{"compound": "CaMo0.5Fe0.5O3", "space_group": "Pnma, No. 62", "system": "randomly mixed alloy", "method": "r²SCAN+U", "mean separation between nearest-neighbor molybdenum and oxygen atoms [Å]": 1.97, "mean separation between nearest-neighbor iron and oxygen atoms [Å]": 2.03}
{"compound": "Ag2VO2(AsO4)", "space_group": "P-1, No. 2", "system": "substitutional nitrogen on the oxygen site, Wyckoff 2i, at 0.4 0.62 0.31 in direct coordinates", "method": "DD-RSH-CAM", "(+/0) donor level above the valence band [eV]": 1.11, "(+/0) donor level below the conduction band [eV]": 3.12, "(0/-) acceptor level above the valence band [eV]": 2.31, "(0/-) acceptor level below the conduction band [eV]": 1.92}
{"compound": "(110)-oriented L12 Pt3In surface", "space_group": "Pm-3m, No. 221", "system": "PtIn termination above 2 Pt and, on the other side, 2 Pt termination above PtIn", "method": "r2SCAN", "mean surface energy γ [J m⁻²]": 1.72, "half the trace of the mean surface stress tensor (tensile positive) [N/m]": 1.1}
{"compound": "quadruple perovskite YCu3Mn4O12", "method": "r2SCAN", "calculated E_CBM − E_VBM in the gapped spin channel [eV]": 1.35}
{"compound": "Ca2TiO4", "space_group": "Pnma", "system": "(110) surface, ending in 2 O over TiO", "method": "r2SCAN", "offset of occupied surface levels above the VB edge [eV]": 1.54, "offset of the empty surface band minimum below the bulk CBM [eV]": 0.73, "directionally averaged tensile surface stress [N/m]": -0.1}
{"compound": "CaCrO4", "space_group": "I41/amd", "system": "As on Cr's site", "method": "r²SCAN with HSE06 band edges", "remark": "further charges may be stable", "emission FWHM at 300 K for electron capture in charge state 0 [eV]": 0.60}
{"compound": "rutile SnO2", "space_group": "P42/mnm, No. 136", "system": "oxygen vacancy", "method": "HSE06", "(2+/+) double donor level above the valence band [eV]": 2.41, "(2+/+) double donor level below the conduction band [eV]": 0.43, "(+/0) donor level above the valence band [eV]": 2.47, "(+/0) donor level below the conduction band [eV]": 0.37}
{"compound": "(001)-oriented Sc3Cu4Si4 surface", "space_group": "Immm, No. 71", "system": "half a plane of Sc termination above 2 Cu", "method": "r2SCAN", "work function φ [eV]": 3.57}
{"compound": "Ba2Cu2FeF12", "space_group": "P-1", "system": "(1-10) surface, ending in F over F", "method": "r2SCAN", "shift of the outer F atoms toward the vacuum, relative to the slab midplane [Å]": -0.41}
{"compound": "(101)-oriented YPt5Al2 surface", "space_group": "I4/mmm, No. 139", "system": "half a plane of Pt termination above Pt and Al", "method": "r2SCAN", "E_surf [J m⁻²]": 1.83}
{"compound": "(331)-oriented cubic BaCl2 surface", "space_group": "Fm-3m, No. 225", "system": "Cl termination above Ba", "method": "r²SCAN+rVV10", "offset of occupied surface levels above the VB edge [eV]": 0.16, "directionally averaged tensile surface stress [N/m]": 0.4}
{"compound": "(10-12)-oriented BaAuSb surface", "space_group": "P63/mmc, No. 194", "system": "AuSb termination above 2 Ba", "method": "r²SCAN+rVV10", "directionally averaged tensile surface stress [N/m]": 0.2}
{"compound": "RbYO2", "space_group": "R-3m, No. 166", "system": "substitutional fluorine on the oxygen site", "method": "r²SCAN with HSE06 band edges", "(+/0) donor level above the valence band [eV]": 5.12, "(+/0) donor level below the conduction band [eV]": 0.04}
{"compound": "Ba5NbTa3O15", "space_group": "P-3m1, No. 164", "system": "randomly mixed alloy", "method": "r2SCAN", "enthalpy of mixing [meV/atom]": -0.3, "interaction parameter Ω [eV per shared site]": -0.008, "calculated density [g/cc]": 7.51, "V/V_Vegard − 1 [%]": 0.0}
{"compound": "(10-2)-oriented C5H10ErNO8 surface", "space_group": "P21, No. 4", "system": "H (out of HO) termination above H, O (out of 3 O), H2N (out of H4NO), half a plane of C, CH, H, H (out of CHO), O (out of HO2), HO (out of HO2), CO (out of CHO), half a plane of C, H2O (out of H4NO), 2 O (out of 3 O), Er, C, O (out of HO) and HO, from the bulk band edges", "method": "r²SCAN+rVV10", "remark": "4f levels left out", "E_vac − E_CBM [eV]": 1.65}
{"compound": "InGaN2", "space_group": "Pmc21, No. 26", "system": "nitrogen vacancy, on the 2b lattice site at 0.5, 0.36, 0.14", "method": "DD-RSH-CAM", "remark": "further charges may be stable", "(2+/+) double donor level above the valence band [eV]": 0.28, "(2+/+) double donor level below the conduction band [eV]": 1.45, "(+/0) donor level above the valence band [eV]": 1.71, "(+/0) donor level below the conduction band [eV]": 0.01}